(100) facet of LiF, ligand transfer F* + CH3COOH → CH3COO* + HF, which hands CH3COO to a top Li atom (originally bonded to 5 F), cell area 1.18 nm² / r2SCAN+rVV10 (remark: the ligand ends on another atom) / O-Li distance in the product between the atoms that were meant to bond 3.90 angstrom